Simulation summary

Q: What does r2SCAN give for KMgPO4 (space group Pna21)?
A: The electronic part of the relative permittivity (εel) is 2.29.

Q: What does PBEsol give for Pt2CuZn (space group P4/mmm)?
A: The magnetization M is 0.0 Bohr magnetons per atom.

Task: estimate the r2SCAN result for Ca2HgN (space group Cmcm).
Answer: ρ 5.73 g/cm³, energy relative to competing phases -29 meV per atom, cohesive energy 3.18 eV/atom and density of states at the Fermi energy 0.41 per eV per atom

Task: estimate the r2SCAN result for Li2Ra2MoO6 (space group R-3m).
Answer: magnetization M 0.0 Bohr magnetons per atom